First-principles data

optB86b-vdW predicts that a parallel GaS homobilayer undergoing a sliding-induced stacking transition from AbbA BccB to AbbA CaaC (at 4 GPa vertical pressure, sites listed from the bottom up, capitals for anions) (remark: the same calculation in r2SCAN+rVV10 missed its lab check) has a width of a shear domain wall (Frenkel-Kontorova model) of 2.39 nm.

optB86b-vdW gives a bilayer of H-MoSTe (S-Mo-Te from the bottom) on H-MoSTe (Te-Mo-S from the bottom) sliding from AbA BcB to AbA CaC stacking (stacking listed bottom to top, anions in uppercase) (remark: the same calculation in r2SCAN+rVV10 missed its lab check; sensitive to the choice of valence shells) a width of a shear domain wall (Frenkel-Kontorova model) of 3.65 nm.

r2SCAN+rVV10 gives the AbBcA BaCcB to AbBcA CbAaC sliding transition in a bilayer of α-In₂Se₃-type In₂S₃ with the fourfold sides outward (-4% in-plane biaxial strain, sites labeled bottom to top, uppercase for anions and lowercase for cations) (remark: this method missed its lab check; a layer's own planes slip at some shifts, so it may keep its form only by symmetry) a width of a shear domain wall (Frenkel-Kontorova model) of 4.08 nm.

rev-vdW-DF2 gives an antiparallel bilayer of CaI2 sliding from AbC AcB to AbC BaC stacking (sites lettered from the bottom, anions in capitals) (remark: the same calculation in r2SCAN+rVV10 missed its lab check; sensitive to the choice of valence shells) a width of a shear domain wall (Frenkel-Kontorova model) of 2.91 nm.

optB86b-vdW predicts that a parallel GaSe homobilayer undergoing a sliding-induced stacking transition from AbbA BccB to AbbA CaaC (at 1 GPa vertical pressure, sites listed from the bottom up, capitals for anions) (remark: the same calculation in r2SCAN+rVV10 missed its lab check; sensitive to the choice of valence shells) has a width of a shear domain wall (Frenkel-Kontorova model) of 3.32 nm.

optB86b-vdW predicts that bilayer WSSe along the AbA BcB → AbA CaC sliding path (bottom layer S-W-Se, top layer Se-W-S, read upward) (at 8 GPa vertical pressure, sites listed from the bottom up, capitals for anions) (remark: the same calculation in r2SCAN+rVV10 missed its lab check; sensitive to the choice of valence shells) has a width of a shear domain wall (Frenkel-Kontorova model) of 2.14 nm.

optB86b-vdW gives bilayer MgCl₂ in antiparallel alignment as it slides from the AbC AcB to the AbC BaC configuration (stacking listed bottom to top, anions in uppercase) (remark: the same calculation in r2SCAN+rVV10 missed its lab check) a width of a shear domain wall (Frenkel-Kontorova model) of 3.56 nm.